DFT results

We ran PBEsol on Ba₂SbAsO₇ (space group Imma, #74) (remark: doubtful: the cell and its end members may not have kept one structure) and found that its energy of mixing from Ba2Sb2O7 and Ba2As2O7 in the Imma structure is -25.82 meV/atom. We ran rVV10 on AlSnTe₃ (space group P3̄1m, #162) ((0001) biaxial strain, ε = +2%) and found that its calculated band gap is 0.00 eV.